{"compound": "NbSi4C5", "space_group": "I-4m2", "system": "+1% uniaxial strain along [001], other dimensions held", "method": "BLYP", "density of states within about 0.2 eV of the Fermi energy [states/eV per atom]": 0.352}